Formula & Functional & DH_298 (bond dissociation enthalpy) [kJ/mol] \\
\hline
gas-phase reaction PCl4 → PCl3 + Cl & ωB97M(2)//PBE0-D3(BJ) & 83.4 \\
the gas-phase reaction MnF3 → MnF2 + F & CCSD(T)//PBE0-D3(BJ) & 294.3 \\